{"compound": "rhombohedral Ba-Ir-Pt compound Ba6IrPt2", "space_group": "R-3, No. 148", "system": "Co substitutional on Ir, 1 in every 4 substituted", "method": "LDA", "electronic density of states near the Fermi level (within about 0.4 eV) [states/eV per atom]": 0.720}
{"compound": "LaFeSi2", "space_group": "P21/m", "system": "neutral B interstitial, 32-atom cell", "method": "HSE06", "electronic density of states near the Fermi level (within about 0.4 eV) [states/eV per atom]": 0.312}
{"compound": "monoclinic Al1 As3 In4 N2", "space_group": "Cm, No. 8", "system": "Si substitutional on In (next to 4 As), 1 in every 12 substituted", "method": "PBEsol", "electronic density of states near the Fermi level (within about 0.4 eV) [states/eV per atom]": 0.131}
{"compound": "Ru2ZnO6", "space_group": "P42/mnm", "method": "TM", "electronic density of states near the Fermi level (within about 0.4 eV) [states/eV per atom]": 0.580}
{"compound": "L12 Pt3Ag", "space_group": "Pm-3m", "system": "Ir substituting for Ag, 1 in 8", "method": "HISS", "electronic density of states near the Fermi level (within about 0.4 eV) [states/eV per atom]": 0.624}
{"compound": "orthorhombic Cd1 Cu2 Se2 Sn1 Te2", "space_group": "Fmm2, No. 42", "method": "rev-vdW-DF2", "remark": "doubtful: the average over energy may be far from the value at the Fermi level itself, and can even change the other way", "electronic density of states near the Fermi level (within about 0.4 eV) [states/eV per atom]": 0.162}
{"compound": "MgLaCuGa", "space_group": "F-43m", "system": "Pb substituting for Mg, 1 in 8", "method": "HSE06", "electronic density of states near the Fermi level (within about 0.4 eV) [states/eV per atom]": 0.368}
{"compound": "orthorhombic calcium iridium rhodium phosphide (Ca2Ir3RhP4)", "space_group": "C222, No. 21", "system": "As substitutional on P (site 1 of 3), 1 in every 12 substituted", "method": "HSE06", "electronic density of states near the Fermi level (within about 0.4 eV) [states/eV per atom]": 0.293}
{"compound": "Sn3Bi6Sb2As", "space_group": "C2/m", "method": "LDA", "electronic density of states near the Fermi level (within about 0.4 eV) [states/eV per atom]": 0.548}
{"compound": "monoclinic Ag2 As1 S3", "space_group": "Cm, No. 8", "system": "Te substitutional on S (next to 2 Ag and 2 As), 1 in every 15 substituted", "method": "LDA", "electronic density of states near the Fermi level (within about 0.4 eV) [states/eV per atom]": 0.288}
{"compound": "LaPtGaN", "space_group": "P4/nmm", "method": "r2SCAN", "electronic density of states near the Fermi level (within about 0.4 eV) [states/eV per atom]": 0.315}
{"compound": "CrWCN", "space_group": "P3m1", "method": "r2SCAN", "electronic density of states near the Fermi level (within about 0.4 eV) [states/eV per atom]": 0.522}
{"compound": "orthorhombic scandium germanide (ScGe3)", "space_group": "Cmcm, No. 63", "system": "neutral Ge-on-Sc antisite defect, 32 atoms per supercell", "method": "r²SCAN+SOC", "electronic density of states near the Fermi level (within about 0.4 eV) [states/eV per atom]": 0.344}
{"compound": "Ba2ScPbO6", "space_group": "Fm-3m", "system": "neutral Sc-on-Ba antisite, 30-atom cell", "method": "PBEsol", "electronic density of states near the Fermi level (within about 0.4 eV) [states/eV per atom]": 0.719}
{"compound": "orthorhombic gallium aluminum arsenide (Ga2AlAs3)", "space_group": "F222, No. 22", "method": "HSE06", "electronic density of states near the Fermi level (within about 0.4 eV) [states/eV per atom]": 0.286}
{"compound": "AlB2-type MgB2", "system": "Zn substitutional on Mg, 1 in every 24 substituted", "method": "r²SCAN+rVV10", "electronic density of states near the Fermi level (within about 0.4 eV) [states/eV per atom]": 0.203}
{"compound": "InAl5N5As", "space_group": "P3m1", "system": "Si substituting for In, 1 in 4", "method": "HSE06", "electronic density of states near the Fermi level (within about 0.4 eV) [states/eV per atom]": 0.070}
{"compound": "hexagonal titanium iridium germanide (Ti3Ir2Ge3)", "space_group": "P-62m, No. 189", "system": "Ga substitutional on Ge, 1 in every 9 substituted", "method": "HSE12s", "electronic density of states near the Fermi level (within about 0.4 eV) [states/eV per atom]": 0.473}
{"compound": "trigonal tungsten vanadium sulfide (WVS4)", "space_group": "P-3m1, No. 164", "system": "Cr substitutional on vanadium, 1 in every 6 substituted", "method": "LDA", "electronic density of states near the Fermi level (within about 0.4 eV) [states/eV per atom]": 0.390, "electron spin polarization in an energy window around EF [%]": -1.40, "total spin moment ms of the cell [μ_B]": 1.004, "largest local spin magnetic moment μ_spin [μ_B]": 0.284}
{"compound": "tetragonal lanthanum yttrium rhodium antimonide (La2YRh4Sb3)", "space_group": "P-4m2, No. 115", "system": "neutral missing Rh atom (site 2 of 3), 30 atoms per supercell", "method": "SG4", "electronic density of states near the Fermi level (within about 0.4 eV) [states/eV per atom]": 0.708}
{"compound": "rhombohedral Sc-Rh-Pt-Pd compound Sc4RhPt2Pd", "space_group": "R-3m, No. 166", "system": "Zn substitutional on Pt, 1 in every 8 substituted", "method": "BEEF-vdW", "electronic density of states near the Fermi level (within about 0.4 eV) [states/eV per atom]": 0.644}
{"compound": "Heusler ScCu2Al", "system": "W substitutional on Sc, 1 in every 8 substituted", "method": "PBEsol", "electronic density of states near the Fermi level (within about 0.4 eV) [states/eV per atom]": 0.329}
{"compound": "tetragonal Ru-Al compound RuAl5", "space_group": "I4/mcm, No. 140", "method": "LDA", "electronic density of states near the Fermi level (within about 0.4 eV) [states/eV per atom]": 0.458}
{"compound": "FePt3", "space_group": "P4/mmm", "system": "Ga substituting for Pt (site 2 of 2), 1 in 24", "method": "r2SCAN", "electronic density of states near the Fermi level (within about 0.4 eV) [states/eV per atom]": 0.656, "total spin moment ms of the cell [μ_B]": 0.090, "largest local spin magnetic moment μ_spin [μ_B]": 3.631}